According to DFT (r2SCAN), Ba24Sr7MnO32 (R3m) (remark: the magnetic order is undecided) has a max. atomic moment of 3.81 Bohr magnetons, a magnetisation μ$_{0M}$ of 0.04 T and an E(lowest non-FM order) − E(FM) of 0.0 meV per magnetic atom.
At the DFT (r2SCAN) level, Sr$_{2}$MnAs$_{2}$ (Cmc2$_{1}$) shows a max. atomic moment of 4.16 Bohr magnetons, a magnetisation μ$_{0M}$ of 0.00 T and an E(lowest non-FM order) − E(FM) of -72 meV per magnetic atom.